Calculations on LaNiGa6 (P4/mmm) with r2SCAN yield an electric field gradient V_zz at La of 5.08 ×10²¹ V/m², a La quadrupolar asymmetry parameter η_Q of 0.00, a La quadrupolar coupling constant C_Q (absolute value) of 25.3 MHz, a highest La NQR frequency of 5.42 MHz, an electric field gradient V_zz at Ni of -1.13 ×10²¹ V/m² and a Ni quadrupolar asymmetry parameter η_Q of 0.00.